First-principles data

## La2MgCoAl (P4/mmm)
DFT (r2SCAN) results
5d-projected electron count per La site in the occupied bands: 2.4
mean energy of the filled lanthanum 5d states measured from the Fermi level: -1.91 eV
4f-projected electron count per La site in the occupied bands: 0.2
mean energy of the filled lanthanum 4f states measured from the Fermi level: -1.37 eV
3d-projected electron count per Co site in the occupied bands: 8.0
mean energy of the filled cobalt 3d states measured from the Fermi level: -2.03 eV

## KPb2LaBr8 (P2/m)
r2SCAN+rVV10 results
3p-projected electron count per K site in the occupied bands: 6.0
band center ε_3p − E_VBM of occupied K states: -11.94 eV
6s-projected electron count per Pb site in the occupied bands: 2.0
band center ε_6s − E_VBM of occupied Pb states: -6.32 eV
6p-projected electron count per Pb site in the occupied bands: 1.3
5d-projected electron count per La site in the occupied bands: 1.6

## Y3Ir2Si (Pnma)
DFT (r2SCAN) results
4d-projected electron count per Y site in the occupied bands: 2.0
mean energy of the filled yttrium 4d states measured from the Fermi level: -2.36 eV
5d-projected electron count per Ir site in the occupied bands: 8.1
mean energy of the filled iridium 5d states measured from the Fermi level: -2.84 eV
3p-projected electron count per Si site in the occupied bands: 2.9
mean energy of the filled silicon 3p states measured from the Fermi level: -3.82 eV

## Zr2TiAuC (P4/mmm)
DFT (r2SCAN) results
2p-projected electron count per C site in the occupied bands: 3.4
mean energy of the filled carbon 2p states measured from the Fermi level: -3.45 eV

## Al12RhY4 (Im-3m)
DFT (r2SCAN) results
4d-projected electron count per Y site in the occupied bands: 2.5
mean energy of the filled yttrium 4d states measured from the Fermi level: -2.36 eV
4d-projected electron count per Rh site in the occupied bands: 8.5
mean energy of the filled rhodium 4d states measured from the Fermi level: -3.08 eV
3p-projected electron count per Al site in the occupied bands: 2.1
mean energy of the filled aluminum 3p states measured from the Fermi level: -3.14 eV

## Cu2MgY2 (Cmmm)
DFT (r2SCAN) results
4d-projected electron count per Y site in the occupied bands: 2.3
mean energy of the filled yttrium 4d states measured from the Fermi level: -1.79 eV
3d-projected electron count per Cu site in the occupied bands: 9.7
mean energy of the filled copper 3d states measured from the Fermi level: -3.40 eV

## K2PtCl6-type RhCs2Cl6
r2SCAN+rVV10 results
5p-projected electron count per Cs site in the occupied bands: 6.0
band center ε_5p − E_VBM of occupied Cs states: -6.24 eV
4d-projected electron count per Rh site in the occupied bands: 7.8
band center ε_4d − E_VBM of occupied Rh states: -2.71 eV
3p-projected electron count per Cl site in the occupied bands: 5.5
band center ε_3p − E_VBM of occupied Cl states: -1.97 eV

## TaNi12Ga3 (P4/mmm)
DFT (r2SCAN) results
4p-projected electron count per Ga site in the occupied bands: 2.5
mean energy of the filled gallium 4p states measured from the Fermi level: -4.32 eV

## CoLa2Ge (P21/m)
DFT (r2SCAN) results
5d-projected electron count per La site in the occupied bands: 2.2
mean energy of the filled lanthanum 5d states measured from the Fermi level: -1.80 eV
4f-projected electron count per La site in the occupied bands: 0.2
mean energy of the filled lanthanum 4f states measured from the Fermi level: -1.36 eV
3d-projected electron count per Co site in the occupied bands: 7.9
mean energy of the filled cobalt 3d states measured from the Fermi level: -1.48 eV

## K2AgVSe4 (Fddd)
r2SCAN+rVV10 results
3p-projected electron count per K site in the occupied bands: 6.0
band center ε_3p − E_VBM of occupied K states: -13.61 eV
4d-projected electron count per Ag site in the occupied bands: 9.7
band center ε_4d − E_VBM of occupied Ag states: -3.92 eV
3d-projected electron count per V site in the occupied bands: 3.8
band center ε_3d − E_VBM of occupied V states: -2.31 eV

## MnCsS2 (C2/m)
r2SCAN+rVV10 results
5p-projected electron count per Cs site in the occupied bands: 6.0
band center ε_5p − E_VBM of occupied Cs states: -8.21 eV
3d-projected electron count per Mn site in the occupied bands: 5.4
band center ε_3d − E_VBM of occupied Mn states: -2.58 eV
3p-projected electron count per S site in the occupied bands: 4.9
band center ε_3p − E_VBM of occupied S states: -2.50 eV

## CoPt(NH3)4(C2O4)2·4H2O (I222)
r2SCAN+U+rVV10 results
5d-projected electron count per Pt site in the occupied bands: 8.6
band center ε_5d − E_VBM of occupied Pt states: -0.88 eV
2p-projected electron count per C site in the occupied bands: 1.9
band center ε_2p − E_VBM of occupied C states: -6.73 eV
2p-projected electron count per O site in the occupied bands: 4.8
band center ε_2p − E_VBM of occupied O states: -4.03 eV